Task: estimate the r2SCAN meta-GGA result for Ni3Fe5 (space group P4/mmm).
Answer: net magnetization 2.01 μB per atom
As measured, Fe0.625Ni0.375 (alloy) has a saturation moment per atom of 1.914 μB (2 K, mean moment, mainly fcc).

Q: What does r2SCAN meta-GGA give for InSc15Sr16O40 (space group Cm)?
A: The net magnetization is 0.00 μB per atom.

Task: estimate the r2SCAN meta-GGA result for ScBiO4 (space group I4_1md).
Answer: net magnetization 0.00 μB per atom

Q: What does r2SCAN meta-GGA give for BiPd2Te2 (space group P63/mmc)?
A: The net magnetization is 0.00 μB per atom.

Task: estimate the r2SCAN+rVV10 result for BiSc3B4O12 (space group R32).
Answer: net magnetization 0.00 μB per atom

Task: estimate the r2SCAN meta-GGA result for Dy5Co2Ru (space group I4/mcm) (remark: 4f moments left out; the magnetic order is undecided).
Answer: net magnetization 0.09 μB per atom

Task: estimate the r2SCAN meta-GGA result for V3Ni (space group Pm-3n).
Answer: net magnetization 0.00 μB per atom

Q: What does HSE06+D3 give for AlCdAgTe3 (space group Cc)?
A: The net magnetization is 0.00 μB per atom.